First-principles data

crystal	space group	theory	formation energy [eV per atom]
magnesium titanium hydride (MgTiH₆)	R3̄	vdW-DF3-opt1	0.1